Computed values

At the r²SCAN level, NiMn$_2$Te$_4$ (Fd$\bar{3}$m, No. 227) shows a spectral bandwidth of optical hyperbolicity of 0.00 eV, a C* of 2, a CIE L* of 70, an a* (redness/greenness) of -2, a b* of 1 and a lowest plasma energy E$_p$ over electric-field directions of 3.08 eV.
At the r²SCAN level, TaMoN (P4/nmm, No. 129) shows a spectral bandwidth of optical hyperbolicity of 0.44 eV, a C* of 10, a CIE L* of 79, an a* (redness/greenness) of 2, a b* of 10 and a lowest plasma energy E$_p$ over electric-field directions of 2.05 eV.
According to r²SCAN, Ti$_4$CO (I4$_1$md, No. 109) has a spectral bandwidth of optical hyperbolicity of 0.00 eV, a C* of 4, a CIE L* of 76.3, an a* (redness/greenness) of -1, a b* of 4 and a lowest plasma energy E$_p$ over electric-field directions of 2.29 eV.
At the r2SCAN+rVV10 level, Zr5InBi3 (P63/mcm) shows a spectral bandwidth of optical hyperbolicity of 0.00 eV, a C* of 6, a CIE L* of 76, an a* (redness/greenness) of 4, a b* of 5 and a lowest plasma energy E$_p$ over electric-field directions of 2.19 eV.
At the r2SCAN+rVV10 level, AgZn$_5$ (P$\bar{6}$2m, No. 189) shows a spectral bandwidth of optical hyperbolicity of 0.00 eV, a C* of 5, a CIE L* of 87, an a* (redness/greenness) of 0.00, a b* of -5 and a lowest plasma energy E$_p$ over electric-field directions of 6.10 eV.
According to r²SCAN, Pd8Se (I4/mmm) has a spectral bandwidth of optical hyperbolicity of 0.00 eV, a C* of 5, a CIE L* of 87, an a* (redness/greenness) of 0.00, a b* of 5 and a lowest plasma energy E$_p$ over electric-field directions of 3.77 eV.
At the r²SCAN level, Rh$_2$Sn (Pnma, No. 62) shows a spectral bandwidth of optical hyperbolicity of 0.00 eV, a C* of 6, a CIE L* of 80, an a* (redness/greenness) of 2, a b* of 5 and a lowest plasma energy E$_p$ over electric-field directions of 2.17 eV.
At the r2SCAN+rVV10 level, Fe$_7$Ga (P4/mmm, No. 123) shows a spectral bandwidth of optical hyperbolicity of 0.00 eV, a C* of 2, a CIE L* of 77, an a* (redness/greenness) of 2, a b* of 0.0 and a lowest plasma energy E$_p$ over electric-field directions of 5.11 eV.
At the r²SCAN level, BaIrIn$_4$ (Pmma, No. 51) shows a spectral bandwidth of optical hyperbolicity of 0.00 eV, a C* of 5, a CIE L* of 82, an a* (redness/greenness) of 0.00, a b* of 4 and a lowest plasma energy E$_p$ over electric-field directions of 2.81 eV.
At the r²SCAN level, Hf$_3$TaRu$_4$ (P4/mmm, No. 123) shows a spectral bandwidth of optical hyperbolicity of 0.00 eV, a C* of 1, a CIE L* of 75.5, an a* (redness/greenness) of 0.00, a b* of -1 and a lowest plasma energy E$_p$ over electric-field directions of 3.29 eV.
At the r²SCAN level, TiTaN (P3m1, No. 156) shows a spectral bandwidth of optical hyperbolicity of 0.00 eV, a C* of 3, a CIE L* of 77, an a* (redness/greenness) of -2, a b* of 3 and a lowest plasma energy E$_p$ over electric-field directions of 3.13 eV.
According to r²SCAN, ZrTaC2 (R-3m) has a spectral bandwidth of optical hyperbolicity of 0.00 eV, a C* of 11, a CIE L* of 58, an a* (redness/greenness) of 5, a b* of -10 and a lowest plasma energy E$_p$ over electric-field directions of 6.08 eV.
At the r2SCAN+rVV10 level, Sr5Si2Bi (I4/mcm) shows a spectral bandwidth of optical hyperbolicity of 0.00 eV, a C* of 4, a CIE L* of 71.4, an a* (redness/greenness) of -3, a b* of 1 and a solar-weighted absorptance of a planar surface of 61 %.
According to r2SCAN+rVV10, Cu$_2$TeSe$_2$ (C2/m, No. 12) has a spectral bandwidth of optical hyperbolicity of 0.64 eV, a C* of 2, a CIE L* of 78.8, an a* (redness/greenness) of -1, a b* of 1 and a lowest plasma energy E$_p$ over electric-field directions of 2.61 eV.
According to r²SCAN, Ba8Pt5 (Amm2) has a spectral bandwidth of optical hyperbolicity of 0.00 eV, a C* of 12, a CIE L* of 59, an a* (redness/greenness) of 11, a b* of -3 and a lowest plasma energy E$_p$ over electric-field directions of 1.57 eV.
According to r²SCAN, ZrTi$_2$O (Cmmm, No. 65) has a spectral bandwidth of optical hyperbolicity of 0.00 eV, a C* of 3, a CIE L* of 80, an a* (redness/greenness) of 0.00, a b* of 2 and a lowest plasma energy E$_p$ over electric-field directions of 3.29 eV.
At the r²SCAN level, Ca$_5$Al$_2$Bi$_6$ (Pbam, No. 55) shows a spectral bandwidth of optical hyperbolicity of 0.00 eV, a C* of 7, a CIE L* of 70.3, an a* (redness/greenness) of 0.00, a b* of -7 and a lowest plasma energy E$_p$ over electric-field directions of 0.98 eV.
At the r²SCAN level, FeSn2 (I4/mcm) shows a spectral bandwidth of optical hyperbolicity of 0.00 eV, a C* of 3, a CIE L* of 84, an a* (redness/greenness) of 0.00, a b* of -3 and a lowest plasma energy E$_p$ over electric-field directions of 2.59 eV.
At the r²SCAN level, LaSnO (P4/nmm) shows a spectral bandwidth of optical hyperbolicity of 0.54 eV, a C* of 8, a CIE L* of 73, an a* (redness/greenness) of 2, a b* of -8 and a lowest plasma energy E$_p$ over electric-field directions of 1.21 eV.
At the r²SCAN level, TiPd$_2$Al$_3$ (P4/mmm, No. 123) shows a spectral bandwidth of optical hyperbolicity of 0.00 eV, a C* of 10, a CIE L* of 78, an a* (redness/greenness) of -1, a b* of 10 and a lowest plasma energy E$_p$ over electric-field directions of 4.24 eV.
According to r²SCAN, HfCoGa$_5$ (P4/mmm, No. 123) has a spectral bandwidth of optical hyperbolicity of 0.00 eV, a C* of 5, a CIE L* of 74.7, an a* (redness/greenness) of 4, a b* of -3 and a lowest plasma energy E$_p$ over electric-field directions of 3.29 eV.
At the r²SCAN level, HfZr$_2$C$_2$ (C2/c, No. 15) shows a spectral bandwidth of optical hyperbolicity of 0.00 eV, a C* of 9, a CIE L* of 72, an a* (redness/greenness) of 2, a b* of 9 and a lowest plasma energy E$_p$ over electric-field directions of 2.84 eV.
According to r²SCAN, Mn$_3$Al$_5$ (I4/mmm, No. 139) has a spectral bandwidth of optical hyperbolicity of 0.00 eV, a C* of 3, a CIE L* of 80, an a* (redness/greenness) of -1, a b* of 3 and a lowest plasma energy E$_p$ over electric-field directions of 3.47 eV.
According to r²SCAN, PaMg2Rh3 (Cmmm) has a spectral bandwidth of optical hyperbolicity of 0.00 eV, a C* of 4, a CIE L* of 78, an a* (redness/greenness) of 2, a b* of 3 and a lowest plasma energy E$_p$ over electric-field directions of 2.84 eV.